r2SCAN+rVV10 run on CrTcCl6 (R-3, rhombohedral) finished: magnetic moment = 0.12 Bohr magnetons per atom